Computed values

| Formula | Symmetry | Functional | Remark | Energy of mixing from NaZnH3 and NaHgH3 in the Pm-3m structure [meV/atom] |
|---|---|---|---|---|
| Na$_{2}$ZnHgH$_{6}$ (sodium zinc mercury hydride) | Fm$\bar{3}$m | DFT-LDA | doubtful: it includes the strain energy of another functional's geometry | 16.73 |